Calculations on orthorhombic AuCo2Fe2Ti [Imm2] with r2SCAN (remark: doubtful) yield an E_f of -0.19 eV/atom. With r²SCAN+D3(BJ), we obtain for trigonal Br3H2IIn2 [P3m1] a mass per unit volume of 5.628 g/cc, a mean NN distance of 2.545 Å, a length of lattice vector a of 3.709 Å, a c-axis length of 14.82 Å and an In-site bond length averaged over the 3 nearest neighbours of 2.142 Å. Calculations on hexagonal In3Ir2Mg3Ru [P-62m] with HSE06 yield a mean atomic volume of 17.5 A^3/atom. Calculations on monoclinic C3Mg2 [C2/m] (+3% equibiaxial strain in (100), other strain components zero) with LDA (remark: without LO-TO splitting) yield an ω_max(Γ) of 1708 cm-1. Calculations on orthorhombic LaPd4Zn [Cmmm] (-4.5% equibiaxial strain in (100), other strain components zero) with r2SCAN yield a lowest optical-branch frequency at the BZ center (negative for an imaginary mode) of 49.64 cm-1. With HSE12s, we obtain for cubic AgCa2Cd [Fm-3m] (remark: without LO-TO splitting) an ω_max(Γ) of 181 cm-1. Calculations on tetragonal GaPt3Ti2 [P4/mmm] with r2SCAN (remark: doubtful) yield a mean density of states in a window of roughly ±0.2 eV centred on EF of 0.894 states/eV per atom. Calculations on tetragonal GaNi3 [I4/mmm] with r2SCAN yield a mean atomic volume of 11.1 A^3/atom. With PBEsol, we obtain for monoclinic Pd3PtTe4 [C2/m] a speed of sound (longitudinal, polycrystalline) of 3.872 km/s, a vt (polycrystal) of 1.500 km/s and a Debye temperature from elastic wave velocities of 183.2 K. Calculations on rhombohedral ordered CoPSe0.25S0.75 [R3] with HSE06 yield a reciprocal of the direction-averaged inverse hole effective mass of 0.339 m_e and an enthalpy of mixing ΔH_mix from the P213 end members CoPSe and CoPS of 11.49 meV per atom. With PET-OMAD-S (machine-learned potential), we obtain for hexagonal AsSn [P63/mmc] a bulk modulus B0 of 66 GPa. With HSE06, we obtain for rhombohedral BrCl2Cs [R-3m] (remark: without LO-TO splitting) an ω_max(Γ) of 280 cm-1. Calculations on AlB3P3As [Pm] with PBEsol (remark: without LO-TO splitting) yield an ω_max(Γ) of 761 cm-1. With Stillinger-Weber (force field), we obtain for rhombohedral Cd3HgS7Zn3 [R3m] a mean atomic volume of 22.6 A^3/atom. Calculations on SnGeO4 [Cmmm] with LDA yield a computed Eg (direct) of 1.226 eV. Calculations on trigonal ordered HgS0.75Se0.25 [P3m1] with r²SCAN0+SOC yield a computed energy gap of 0.79 eV.